Relaxed structures from a DFT study of the reaction AlCH3(g) → AlCH3* (adsorption of a growth species) on H-covered AlN(0001)

They can include metastable forms and reference structures, such as a clean host or a free molecule. Learned potentials proposed many of the starting structures, and made any amorphous part.

A slab (Al49B3CF9H21N48), relaxed in r2SCAN+rVV10 with the first 45 atoms held:
131
Lattice="10.7519 0 0 -5.3759 9.3114 0 0 0 27.5" pbc="T T F"
F 3.006 1.156 6
F 8.248 2.026 6
F -0.502 3.026 6
F -2.37 4.259 6
F 2.872 5.129 6
F 4.874 6.13 6
F 3.006 7.363 6
F -2.504 8.233 6
F -0.502 9.234 6
B 3.584 0 6.457
B -1.792 3.104 6.457
B 3.584 6.208 6.457
H 8.96 0 6.987
H 0.896 1.552 6.987
H 6.272 1.552 6.987
H 3.584 3.104 6.987
H 0.896 4.656 6.987
H 6.272 4.656 6.987
H -1.792 6.208 6.987
H -4.48 7.76 6.987
H 0.896 7.76 6.987
N 3.584 0 7.997
N 8.96 0 7.997
N 0.896 1.552 7.997
N 6.272 1.552 7.997
N -1.792 3.104 7.997
N 3.584 3.104 7.997
N 0.896 4.656 7.997
N 6.272 4.656 7.997
N -1.792 6.208 7.997
N 3.584 6.208 7.997
N -4.48 7.76 7.997
N 0.896 7.76 7.997
Al 1.792 0 8.585
Al 7.168 0 8.585
Al -0.896 1.552 8.585
Al 4.48 1.552 8.585
Al 1.792 3.104 8.585
Al 7.168 3.104 8.585
Al -0.896 4.656 8.585
Al 4.48 4.656 8.585
Al -3.584 6.208 8.585
Al 1.792 6.208 8.585
Al -0.896 7.76 8.585
Al 4.48 7.76 8.585
N 7.17 0.002 10.461
N 9.856 1.547 10.478
N 4.483 1.553 10.475
N 1.792 3.103 10.459
N 7.165 3.102 10.476
N 4.486 4.649 10.465
N -0.897 4.659 10.476
N -3.583 6.21 10.461
N 1.783 6.209 10.465
N -0.896 7.756 10.476
N 4.485 7.769 10.463
N -3.588 9.309 10.478
Al 3.583 0 11.093
Al 0.895 1.55 11.086
Al 6.273 1.55 11.093
Al -1.792 3.103 11.094
Al 3.586 3.106 11.084
Al 0.896 4.659 11.084
Al 6.274 4.658 11.087
Al -1.794 6.208 11.093
Al 3.587 6.212 11.067
Al 0.897 7.762 11.087
Al 6.265 7.757 11.1
Al 3.585 9.304 11.1
N 3.587 6.213 12.941
N 3.583 0.002 13.013
N 0.896 1.552 12.959
N 6.271 1.551 12.972
N -1.79 3.104 13.014
N 3.582 3.107 12.955
N 0.9 4.655 12.955
N 6.28 4.662 12.955
N -1.792 6.207 12.972
N 0.898 7.77 12.956
N 6.261 7.75 12.977
N 3.582 9.298 12.977
Al 9.869 1.516 13.576
Al 4.49 1.584 13.578
Al 1.792 3.105 13.579
Al 7.136 3.11 13.58
Al -0.873 4.681 13.577
Al 4.483 4.67 13.563
Al 1.803 6.218 13.563
Al 7.166 6.207 13.619
Al -0.875 7.735 13.58
Al 4.469 7.741 13.633
Al -3.621 9.304 13.576
Al 1.793 9.309 13.62
N 1.795 3.109 15.446
N 4.503 4.647 15.407
N 1.773 6.223 15.408
N 1.77 0.003 15.47
N 7.159 0.004 15.481
N -0.882 1.534 15.47
N 4.468 1.575 15.496
N 7.164 3.099 15.478
N -0.87 4.657 15.496
N -3.576 6.202 15.481
N 4.466 7.736 15.513
N -0.898 7.754 15.478
Al -1.786 3.092 15.735
Al -1.805 9.31 15.737
Al 3.576 3.161 16.061
Al 0.949 4.677 16.061
Al 6.257 4.67 16.141
Al 3.56 6.166 16.145
Al 0.916 7.753 16.141
Al 6.283 1.535 16.182
Al 0.906 1.569 16.154
Al -1.812 6.208 16.182
Al 6.26 7.736 16.179
Al 3.569 9.29 16.179
H 0.952 1.646 17.739
H 3.438 3.339 17.72
H 1.172 4.645 17.721
H 6.159 4.616 17.73
H 0.917 7.643 17.73
H 8.948 0.079 17.76
H 6.204 1.562 17.764
H -1.75 6.156 17.763
H -4.405 7.789 17.76
Al 2.894 5.014 18.344
C 2.747 4.767 20.262
H 2.29 3.809 20.515
H 3.733 4.807 20.731
H 2.138 5.56 20.703

A slab (Al49B3CF9H21N48), relaxed in r2SCAN+rVV10 with the first 45 atoms held:
131
Lattice="10.7519 0 0 -5.3759 9.3114 0 0 0 27.5" pbc="T T F"
F 3.006 1.156 6
F 8.248 2.026 6
F -0.502 3.026 6
F -2.37 4.259 6
F 2.872 5.129 6
F 4.874 6.13 6
F 3.006 7.363 6
F -2.504 8.233 6
F -0.502 9.234 6
B 3.584 0 6.457
B -1.792 3.104 6.457
B 3.584 6.208 6.457
H 8.96 0 6.987
H 0.896 1.552 6.987
H 6.272 1.552 6.987
H 3.584 3.104 6.987
H 0.896 4.656 6.987
H 6.272 4.656 6.987
H -1.792 6.208 6.987
H -4.48 7.76 6.987
H 0.896 7.76 6.987
N 3.584 0 7.997
N 8.96 0 7.997
N 0.896 1.552 7.997
N 6.272 1.552 7.997
N -1.792 3.104 7.997
N 3.584 3.104 7.997
N 0.896 4.656 7.997
N 6.272 4.656 7.997
N -1.792 6.208 7.997
N 3.584 6.208 7.997
N -4.48 7.76 7.997
N 0.896 7.76 7.997
Al 1.792 0 8.585
Al 7.168 0 8.585
Al -0.896 1.552 8.585
Al 4.48 1.552 8.585
Al 1.792 3.104 8.585
Al 7.168 3.104 8.585
Al -0.896 4.656 8.585
Al 4.48 4.656 8.585
Al -3.584 6.208 8.585
Al 1.792 6.208 8.585
Al -0.896 7.76 8.585
Al 4.48 7.76 8.585
N -0.894 1.548 10.479
N 4.484 1.557 10.471
N 1.788 3.103 10.457
N 7.165 3.104 10.481
N -0.895 4.66 10.479
N 4.484 4.651 10.472
N -3.585 6.209 10.463
N 1.785 6.209 10.469
N -0.891 7.751 10.467
N 4.485 7.767 10.469
N -3.591 9.309 10.467
N 1.791 9.31 10.461
Al 0.901 1.547 11.091
Al 6.272 1.548 11.089
Al -1.789 3.104 11.093
Al 3.579 3.104 11.081
Al 0.9 4.659 11.09
Al 6.273 4.66 11.09
Al -1.792 6.213 11.094
Al 3.583 6.214 11.076
Al -4.481 7.763 11.1
Al 0.893 7.757 11.098
Al -1.794 9.305 11.075
Al 3.584 9.307 11.092
N 0.907 1.546 12.966
N 6.274 1.545 12.97
N -1.789 3.104 13.018
N 3.567 3.104 12.953
N 0.905 4.66 12.964
N 6.272 4.662 12.974
N -1.797 6.216 12.969
N 3.585 6.215 12.964
N -4.477 7.758 12.976
N 0.895 7.762 12.974
N -1.792 9.304 12.958
N 3.579 9.304 12.967
Al 4.468 1.547 13.549
Al -0.87 1.511 13.571
Al 1.78 3.103 13.593
Al 7.138 3.103 13.56
Al -0.871 4.697 13.572
Al 4.469 4.656 13.551
Al -3.581 6.219 13.609
Al 1.793 6.215 13.602
Al -0.895 7.761 13.614
Al 4.487 7.764 13.604
Al -3.575 9.305 13.616
Al 1.794 9.299 13.606
N 4.479 1.566 15.423
N 4.474 4.646 15.44
N 7.16 0.012 15.483
N -0.875 1.539 15.46
N 1.802 3.103 15.471
N 7.165 3.103 15.5
N -0.873 4.667 15.463
N 1.799 6.213 15.476
N 7.159 6.193 15.485
N -0.898 7.738 15.487
N 4.479 7.781 15.482
N -3.573 9.306 15.487
Al -1.758 3.103 15.705
Al 6.236 1.523 16.027
Al 3.583 3.095 15.965
Al 6.245 4.68 16.039
Al 3.591 6.225 16.043
Al -1.774 9.301 16.136
Al 8.95 0.006 16.17
Al 0.926 1.542 16.174
Al 0.925 4.66 16.169
Al -1.8 6.205 16.172
Al -4.478 7.764 16.183
Al 0.888 7.76 16.184
H 6.043 1.712 17.728
H 3.83 3.092 17.67
H 6.039 4.473 17.737
H 8.886 0.146 17.753
H 0.886 1.61 17.758
H 0.934 4.619 17.755
H -1.866 6.042 17.753
H 0.946 7.749 17.769
H 6.274 7.73 17.769
Al 5.312 3.076 18.431
C 5.313 3.082 20.352
H 4.897 2.15 20.738
H 6.326 3.192 20.744
H 4.712 3.908 20.737

A slab (Al49B3CF9H21N48), relaxed in r2SCAN+rVV10 with the first 45 atoms held:
131
Lattice="10.7519 0 0 -5.3759 9.3114 0 0 0 27.5" pbc="T T F"
F 3.006 1.156 6
F 8.248 2.026 6
F -0.502 3.026 6
F -2.37 4.259 6
F 2.872 5.129 6
F 4.874 6.13 6
F 3.006 7.363 6
F -2.504 8.233 6
F -0.502 9.234 6
B 3.584 0 6.457
B -1.792 3.104 6.457
B 3.584 6.208 6.457
H 8.96 0 6.987
H 0.896 1.552 6.987
H 6.272 1.552 6.987
H 3.584 3.104 6.987
H 0.896 4.656 6.987
H 6.272 4.656 6.987
H -1.792 6.208 6.987
H -4.48 7.76 6.987
H 0.896 7.76 6.987
N 3.584 0 7.997
N 8.96 0 7.997
N 0.896 1.552 7.997
N 6.272 1.552 7.997
N -1.792 3.104 7.997
N 3.584 3.104 7.997
N 0.896 4.656 7.997
N 6.272 4.656 7.997
N -1.792 6.208 7.997
N 3.584 6.208 7.997
N -4.48 7.76 7.997
N 0.896 7.76 7.997
Al 1.792 0 8.585
Al 7.168 0 8.585
Al -0.896 1.552 8.585
Al 4.48 1.552 8.585
Al 1.792 3.104 8.585
Al 7.168 3.104 8.585
Al -0.896 4.656 8.585
Al 4.48 4.656 8.585
Al -3.584 6.208 8.585
Al 1.792 6.208 8.585
Al -0.896 7.76 8.585
Al 4.48 7.76 8.585
N -0.893 1.547 10.479
N 4.483 1.557 10.472
N 1.791 3.104 10.459
N 7.165 3.104 10.481
N -0.894 4.661 10.479
N 4.483 4.651 10.472
N -3.585 6.21 10.462
N 1.784 6.21 10.467
N -0.891 7.752 10.466
N 4.484 7.767 10.466
N -3.592 9.309 10.467
N 1.791 9.309 10.462
Al 0.902 1.547 11.091
Al 6.271 1.546 11.087
Al -1.786 3.104 11.088
Al 3.582 3.104 11.087
Al 0.902 4.661 11.091
Al 6.271 4.662 11.087
Al -1.792 6.215 11.093
Al 3.581 6.215 11.075
Al 0.892 7.756 11.101
Al 6.268 7.763 11.101
Al -1.795 9.304 11.075
Al 3.584 9.305 11.093
N 0.908 1.548 12.964
N 6.272 1.543 12.969
N -1.785 3.104 13.011
N 3.575 3.104 12.965
N 0.908 4.66 12.964
N 6.272 4.664 12.969
N -1.797 6.218 12.968
N 3.58 6.217 12.957
N 0.892 7.76 12.976
N 6.268 7.759 12.976
N -1.795 9.302 12.957
N 3.579 9.301 12.968
Al 7.144 3.104 13.535
Al -0.869 1.508 13.566
Al 4.466 1.538 13.551
Al 1.78 3.104 13.596
Al -0.869 4.699 13.565
Al 4.466 4.67 13.552
Al -3.581 6.223 13.602
Al 1.796 6.215 13.613
Al -0.897 7.763 13.62
Al 4.479 7.755 13.62
Al -3.579 9.304 13.613
Al 1.795 9.296 13.602
N 4.482 1.558 15.431
N 4.482 4.649 15.43
N 7.158 0.011 15.481
N -0.878 1.538 15.454
N 1.798 3.104 15.476
N 7.17 3.104 15.468
N -0.878 4.669 15.454
N 1.789 6.214 15.48
N 7.157 6.196 15.481
N -0.909 7.747 15.493
N 4.467 7.771 15.492
N -3.587 9.305 15.48
Al -1.756 3.104 15.687
Al 6.253 1.533 15.989
Al 3.581 3.104 15.954
Al 6.252 4.675 15.99
Al 8.95 0.001 16.17
Al 0.918 1.542 16.17
Al 0.918 4.667 16.17
Al -1.802 6.206 16.17
Al 3.575 6.216 16.155
Al 0.884 7.755 16.175
Al 6.259 7.764 16.175
Al -1.801 9.303 16.156
H 8.882 0.175 17.749
H 6.114 1.822 17.699
H 3.83 3.103 17.675
H 6.112 4.386 17.699
H -1.871 6.031 17.749
H 0.887 1.596 17.754
H 0.887 4.613 17.754
H 6.278 7.706 17.761
H 0.905 7.814 17.761
Al 5.299 3.103 18.457
C 5.308 3.101 20.376
H 4.872 2.177 20.76
H 6.325 3.184 20.764
H 4.727 3.94 20.763

A slab (Al49B3CF9H21N48), relaxed in r2SCAN+rVV10 with the first 45 atoms held:
131
Lattice="10.7519 0 0 -5.3759 9.3114 0 0 0 27.5" pbc="T T F"
F 3.006 1.156 6
F 8.248 2.026 6
F -0.502 3.026 6
F -2.37 4.259 6
F 2.872 5.129 6
F 4.874 6.13 6
F 3.006 7.363 6
F -2.504 8.233 6
F -0.502 9.234 6
B 3.584 0 6.457
B -1.792 3.104 6.457
B 3.584 6.208 6.457
H 8.96 0 6.987
H 0.896 1.552 6.987
H 6.272 1.552 6.987
H 3.584 3.104 6.987
H 0.896 4.656 6.987
H 6.272 4.656 6.987
H -1.792 6.208 6.987
H -4.48 7.76 6.987
H 0.896 7.76 6.987
N 3.584 0 7.997
N 8.96 0 7.997
N 0.896 1.552 7.997
N 6.272 1.552 7.997
N -1.792 3.104 7.997
N 3.584 3.104 7.997
N 0.896 4.656 7.997
N 6.272 4.656 7.997
N -1.792 6.208 7.997
N 3.584 6.208 7.997
N -4.48 7.76 7.997
N 0.896 7.76 7.997
Al 1.792 0 8.585
Al 7.168 0 8.585
Al -0.896 1.552 8.585
Al 4.48 1.552 8.585
Al 1.792 3.104 8.585
Al 7.168 3.104 8.585
Al -0.896 4.656 8.585
Al 4.48 4.656 8.585
Al -3.584 6.208 8.585
Al 1.792 6.208 8.585
Al -0.896 7.76 8.585
Al 4.48 7.76 8.585
N -0.894 1.549 10.478
N 4.484 1.559 10.467
N 1.789 3.103 10.458
N 7.166 3.107 10.474
N -0.895 4.66 10.477
N 4.484 4.656 10.474
N -3.584 6.208 10.463
N 1.788 6.207 10.478
N -0.892 7.75 10.463
N 4.483 7.763 10.477
N -3.595 9.31 10.463
N 1.793 9.308 10.458
Al 8.959 -0.001 11.091
Al 0.9 1.547 11.093
Al 6.276 1.551 11.08
Al -1.79 3.105 11.093
Al 3.581 3.107 11.08
Al 0.895 4.654 11.09
Al 6.274 4.658 11.092
Al -1.791 6.212 11.098
Al 3.584 6.21 11.093
Al -4.477 7.762 11.098
Al 0.889 7.76 11.094
Al -1.796 9.304 11.065
N 6.282 1.546 12.948
N 3.574 3.11 12.948
N -1.798 9.301 12.938
N 0.906 1.548 12.967
N -1.791 3.106 13.012
N 0.896 4.652 12.965
N 6.272 4.656 12.973
N -1.796 6.214 12.972
N 3.585 6.21 13.013
N -4.473 7.759 12.973
N 0.887 7.766 12.968
N 3.58 9.31 12.966
Al 4.473 1.541 13.521
Al -0.872 1.524 13.575
Al 1.79 3.099 13.603
Al 7.139 3.099 13.573
Al 4.49 4.628 13.573
Al -0.882 4.689 13.582
Al -3.582 6.211 13.622
Al 1.756 6.214 13.575
Al -0.907 7.771 13.615
Al 4.502 7.788 13.583
Al -3.569 9.308 13.614
Al 1.789 9.308 13.604
N 4.49 1.569 15.352
N 7.158 0.009 15.475
N -0.882 1.539 15.466
N 1.805 3.1 15.474
N 7.16 3.094 15.49
N 4.475 4.644 15.49
N -0.879 4.661 15.479
N 1.774 6.213 15.466
N 7.162 6.197 15.481
N -0.904 7.761 15.482
N 4.476 7.777 15.48
N -3.579 9.305 15.481
Al -1.778 3.1 15.734
Al 3.573 6.218 15.735
Al 6.226 1.532 16.04
Al 3.589 3.054 16.039
Al 3.595 0.02 16.141
Al 8.937 0.012 16.171
Al 0.922 1.54 16.169
Al 0.917 4.641 16.17
Al 6.283 4.676 16.184
Al -1.803 6.223 16.171
Al -4.461 7.758 16.172
Al 0.873 7.776 16.169
H 5.94 1.57 17.693
H 3.764 2.83 17.692
H 8.902 0.088 17.753
H 0.889 1.602 17.755
H 6.232 4.589 17.766
H 1.001 4.65 17.753
H -1.79 6.161 17.754
H 6.233 7.739 17.755
H 0.944 7.773 17.755
Al 4.254 1.171 18.331
C 4.384 1.437 20.248
H 5.012 2.29 20.511
H 4.799 0.549 20.73
H 3.391 1.607 20.671
